α-alumina, Irᵢ, charge +2, spin 1/2, about Ci symmetry, nucleus: Al with 6 O at 1.81 to 2.09 Å, 2.87 Å from the atom with the most spin, mean of 2 alike by DD-PBE0 on HSE06 geometries (remark: the isotropic part lacks core polarization) => a_iso(²⁷Al) -3.29 MHz, ²⁷Al anisotropic hyperfine constant b (A∥ = a + 2b) 0.65 MHz
wurtzite AlN (P63mc), Zr on Al's site next to a vacancy of N, charge 0, spin 1, about Cs symmetry, nucleus: Al with 4 N at 1.88 to 1.90 Å, 3.31 Å from the atom with the most spin, mean of 2 alike by r2SCAN on HSE06 geometries (remark: the isotropic part lacks core polarization) => a_iso(²⁷Al) 4.90 MHz, ²⁷Al anisotropic hyperfine constant b (A∥ = a + 2b) 0.59 MHz